- O-precovered Mo(110) (θ = 0.5 ML, threefold hollows, 2×1 structure), bis(ethylcyclopentadienyl)ruthenium adsorbed on a full inhibitor layer of (dimethylamino)trimethylsilane (bound by SiMe3(NMe2) → SiC3H9* + C2H6N*; 1.1 per nm²), supercell area of 1.82 nm²: r²SCAN+rVV10 (remark: not checked against measurements) molecular ΔE_ads (negative for binding) -0.92 eV
- clean Cu(111), tricarbonyl(trimethylenemethane)ruthenium adsorbed on a full inhibitor layer of imidazole (bound by imidazole → C3H3N2* + ½ H2; 6.1 per nm²), less one molecule per cell,, supercell area of 1.48 nm²: rev-vdW-DF2//r²SCAN+rVV10 (remark: not checked against measurements) molecular ΔE_ads (negative for binding) -0.47 eV
- amorphous TiO2 with 4.1 OH/nm² after O-H* + Ru(dmpd)2 → O-Ru(dmpd)* + Hdmpd, H2 adsorbed, supercell area of 1.46 nm²: rev-vdW-DF2//r²SCAN+rVV10 (remark: not checked against measurements; one patch of a glass that a learned potential made; the precursor's own reaction is doubtful) molecular ΔE_ads (negative for binding) -0.37 eV
- H–Si(110) (every top-layer Si singly H-terminated), reaction Si-H* + MoCl5 → Si-MoCl4* + HCl, supercell area 1.25 nm², p_gas = 10 Pa: transition-state theory on optB88-vdW//r²SCAN+rVV10 (remark: r2SCAN+rVV10 missed its lab check on sticking probabilities; a spin crossing wasn't calculated) log10(r_net / s⁻¹) per site at 150 °C, competing reactions neglected -6.5, log10(r_net / s⁻¹) per site at 250 °C, competing reactions neglected -4.9, log10(r_net / s⁻¹) per site at 350 °C, competing reactions neglected -3.7, log10(r_net / s⁻¹) per site at 450 °C, competing reactions neglected -2.9
- clean W(110), tetrakis(dimethylamido)hafnium adsorbed on a full inhibitor layer of aniline (bound by aniline → C6H6N* + ½ H2; 2.7 per nm²), less one molecule per cell,, supercell area of 1.48 nm²: r²SCAN+rVV10 shortest distance from the molecule's N to an inhibitor's H 2.35 Å, z(Hf, precursor) − z(top heavy atom, undisturbed layer) 2.6 Å, Bader charge of the adsorbate -0.05 e
- H-covered Si0.5Ge0.5(100)-(2×1) in which both atoms of every dimer carry one H each, reaction Si-H* + MoF6 → Si-MoF5* + HF, supercell area of 1.22 nm²: optB88-vdW//r²SCAN+rVV10 (remark: r2SCAN+rVV10 missed its lab check on barriers; a higher saddle may lie on the way; a structure isn't fully relaxed; one random arrangement of the alloy) transition-state energy relative to the separated reactants 0.55 eV
- clean Ru(0001), reaction HfCp2Me2 → C12H15Hf* + H* (by C-H scission; HfCp2Me2 = bis(cyclopentadienyl)dimethylhafnium) at a full inhibitor layer of (dimethylamino)trimethylsilane (bound by SiMe3(NMe2) → SiC5H14N* + ½ H2; 1.9 per nm²), supercell area 1.57 nm², p_gas = 10 Pa: transition-state theory on optB88-vdW//r²SCAN+rVV10 (remark: not checked against measurements; the inhibitors move aside, over an unknown barrier; with estimated vibrations) Arrhenius activation energy for reaction from the adsorbed state (250 °C) 0.42 eV, log k (base 10, k in s⁻¹) for the surface reaction from the adsorbed state at 250 °C 6.5, log10 k_r (reverse reaction, k_r in s⁻¹) at 250 °C 4.6, log10 γ (γ = reaction probability per collision) at 250 °C -5.1
- bare TiN(100), MoCl5 adsorbed on a full inhibitor layer of acetone (bound by acetone → C3H5O* + ½ H2; 3.4 per nm²), less one molecule per cell,, 1.78 nm² cell: r²SCAN+rVV10 shortest distance from the molecule's Mo to an inhibitor's O 2.22 Å, d(Cl_ads–Ti_surf), shortest 2.45 Å, z(Mo, precursor) − z(top heavy atom, undisturbed layer) 0.3 Å, Bader charge of the adsorbate -1.25 e